Simulation summary

## Al–Cl bond cleavage in adsorbed Al(N(CH$_3$)$_2$)Cl to give adsorbed Al(N(CH$_3$)$_2$) and Cl on Al/Sc-terminated Al$_3$Sc(111)
optB88-vdW//rev-vdW-DF2 results
remark: this method puts whole depositions too far uphill
reaction energy with each species adsorbed separately: 0.32 eV

## the gas-phase dissociative electron attachment e⁻ + AlCl2(OCH2CF3) → AlCl(OCH2CF3)⁻ + Cl
B2GP-PLYP-D3(BJ)//ωB97X-D3(BJ) results
remark: not checked against measurements
thermochemical reaction threshold ΔE(0 K): 2.77 eV

## clean (101) facet of anatase-phase TiO$_2$, ordered monolayer of the carboxylic acid C7H6O2 (R-COOH → RCOO* + H*, R = phenyl, H* on a surface anion)
BEEF-vdW on rev-vdW-DF2 geometries results
remark: not checked against measurements; a small difference, which magnifies errors
differential reaction energy per molecule from 2.58 to 3.45 molecules/nm² (negative = favorable): -1.2 eV

## a-InGaO (In:Ga = 1:1), random atom, defect-free
LAK ΔSCF on r²SCAN geometries results
remark: not checked against measurements; a learned potential made the glass
avg. ΔBE(O 1s) (32 sites, vs. mean O BE of the defect-free film): 0.05 eV
O 1s chemical shift with respect to the average O 1s binding energy in the defect-free film, lowest of 32 sites: -0.89 eV
ΔBE(O 1s) relative to the O mean in the defect-free film (max of 32 sites): 1.07 eV
1-standard-deviation spread of the O 1s XPS chemical shift over 32 sites: 0.48 eV
O 1s core-level shift (CLS) from the mean O 1s binding energy of the defect-free film, averaged over the 7 sites with 2 In and 1 Ga nearest neighbours: -0.37 eV
O 1s core-level shift (CLS) from the mean O 1s binding energy of the defect-free film, averaged over the 6 sites with 2 In and 2 Ga nearest neighbours: 0.42 eV

## aqueous Al(OH)$_2$(H$_2$O)-OAl(OH)$_2$(H$_2$O) + H$_2$PO$_4$⁻ reaction (Al–O cleavage, Al$_2$O$_3$ cluster model), 3 further explicit waters, etchant at 1 mol/L, a path on which the metal first binds the new group
PBE0-D3(BJ)/SMD//B3LYP-D4 results
remark: this method missed its lab check; includes the metal's uptake of water; the metal may hold too few waters; forms with a further bridge, which can be much lower, were left out
relative Gibbs energy of the pre-reactive complex (25 °C, separated reactants as zero): -27.0 kJ mol⁻¹
activation free energy from the separated reactants to the first transition state (Al–O bond formation) at 25 °C: -9.8 kJ mol⁻¹
free energy at 25 °C of the intermediate with the bond unbroken and a new non-aqua ligand on the metal centre, relative to the isolated reactants: -55.9 kJ mol⁻¹
G$_{rel}$(TS2) at 25 °C (Al–O bond rupture, isolated reactants = 0): -14.0 kJ mol⁻¹
free energy of the product complex with respect to the isolated reactants at 25 °C: -44.2 kJ mol⁻¹

## H⁺ release from C$_3$H$_4$N$_2$ forming C$_3$H$_3$N$_2$⁻ in aqueous medium, ligand, in any protonation state: pyrazole
ωB97M-V/SMD//B3LYP-D4 with 12 explicit outer waters results
remark: the method's mean absolute error on like measurements is 1.1 log units
acid dissociation exponent at 25 °C: 13.7
ΔG° of reaction at 25 °C: 78.0 kJ mol⁻¹

## 4H-SiC, S$_{Si}$ center, 4H polytype, charge -2, on the Si site with 4 C at 1.88 to 1.89 Å
r2SCAN meta-GGA results
remark: such values missed their lab check
initial-state C 1s ΔBE referenced to the defect-free host (1 atom, distance to defect center 1.9 Å, algebraic minimum over 2 nonequivalent sites at that distance): -0.16 eV
initial-state C 1s core-level shift (CLS, binding-energy scale) from pristine bulk for one atom in the shell 1.9 Å from the defect center, higher in value of the shell's 2 site classes: -0.08 eV
initial-state C 1s core-level binding energy shift relative to the pristine crystal for an atom 2.3 Å from the defect center: -1.97 eV
initial-state Si 2p core-level binding energy shift relative to the pristine crystal for an atom 2.6 Å from the defect center: -0.65 eV
initial-state Si 2p ΔBE referenced to the defect-free host (1 atom, distance to defect center 2.7 Å, algebraic minimum over 2 nonequivalent sites at that distance): -1.01 eV
initial-state Si 2p core-level shift (CLS, binding-energy scale) from pristine bulk for one atom in the shell 2.7 Å from the defect center, higher in value of the shell's 2 site classes: -0.67 eV

## a-In–Ga–Zn–O with cation ratio In:Ga:Zn = 1:2:1, O atom (bonded to 1 In and 2 Zn; 2.92 Å from the defect) at an O vacancy holding one H (charge -1; as H on metal; the missing O was bonded to 1 Ga and 3 Zn; nearest metals Zn at 1.7 Å, Zn at 1.8 Å, Zn at 2.3 Å, Ga at 2.8 Å and In at 3.5 Å)
r2SCAN meta-GGA results
remark: not checked against measurements; a learned potential made the glass; metals trap two of the electrons, and in HSE06 such forms are almost never as stable as charge +1; without the cell's charged background, about 0.2 eV higher per unit of positive charge; with the core hole its sign may differ
O 1s BE shift (initial state only) vs. mean O BE of the defect-free film: -0.37 eV
ΔE$_B$(O 1s, initial state) with respect to the same site in the defect-free cell: 0.36 eV